Calculated properties

compound	space group	functional	K/G	speed of longitudinal sound waves [km/s]	transverse wave speed cT [km/s]	mean sound speed [km/s]	θD [K]	κ_min [W/m·K]
monoclinic Ni2Sn2TiZr	Pm	r2SCAN meta-GGA	1.72	5.61	3.21	3.56	404	0.97
orthorhombic AuCsS	Cmcm	r²SCAN+rVV10	2.36	2.21	1.15	1.29	120	0.25